Calculated properties

Crystal  Symmetry  Theory  Elastic Debye temperature θD [K]
SnCuPF  P4/mmm  PBE  324.0
Ag₃SI  R3  PBE  141.9
YScIn₂N₄  R3̄m  PBEsol  531.6
YSc2AlN4  P2/m  r2SCAN+rVV10  795.3
LuBi₂O₄Cl  P4/mmm  PBE  262.1
Li₂SbNbO₆  R3̄  PBEsol  664.0
SnGe₂Si₃N₈  Pm  PET-OMat-S (machine-learned potential)  588.5
In₄Ga₂N₃As₃  Cm  PET-MAD-S 1.6 (machine-learned potential)  311.1
Pb3C2Ge  Imm2  vdW-DF-C09  209.2
W₂GeSi  P6̄m2  PBEsol  403.7
SiSn  Imm2  r2SCAN  328.6
ScCuOSe  Pmm2  PBE  377.0